Computed values

polar orthorhombic (Pca21) ZrO2 with 12.5% Ge on the cation sites, the dopants clustered on neighbouring sites, uniform P → −P switching, polar ↔ spacer layer conversion, unstressed Zr28Ge4O64 cell | GGA-PBEsol (remark: the same calculation in r2SCAN+rVV10 missed its lab check; real films switch at far lower fields) | intrinsic coercive field from the path's steepest slope (forward) 5.9 MV/cm | intrinsic coercive field from the path's steepest slope (backward) 3.3 MV/cm
(212) twin grain boundary in monoclinic HfO2 | r²SCAN (remark: not checked against measurements) | work of separation to the crystal's plain, relaxed faces 2.26 J/m² | work of cleaving the perfect crystal on the boundary's planes 3.81 J/m²
the reaction SiCl3OC(CH3)(CHC(CH3)(O))* → acac* + SiCl3* on Co/Si-terminated CoSi(100), acac: acetylacetonate | harmonic transition-state theory on optB88-vdW//rev-vdW-DF2 (remark: the same calculation in rev-vdW-DF2 missed its lab check on barriers; only an estimate, as no saddle converged) | log10 of the backward rate constant in s⁻¹ (300 °C, per site at unit coverages) 1.4 | log10 of the reaction probability per collision from the gas (300 °C) 0.0
a-InGaZnO4 with an OH site density of 6.9 sites/nm², reaction OH* + BuSH → SBu* + H2O (BuSH = butanethiol), lateral cell area 1.16 nm², under 10 Pa of gas | transition-state theory on r²SCAN+rVV10 (remark: this method missed its lab check on sticking probabilities; one patch of a glass that a learned potential made; the slab has a lower form) | log10 of the net rate per site in s⁻¹, ignoring competing reactions (150 °C) 4.4 | log10 of the net rate per site in s⁻¹, ignoring competing reactions (250 °C) 4.3 | log10 of the net rate per site in s⁻¹, ignoring competing reactions (350 °C) 4.0 | log10 of the net rate per site in s⁻¹, ignoring competing reactions (450 °C) 3.5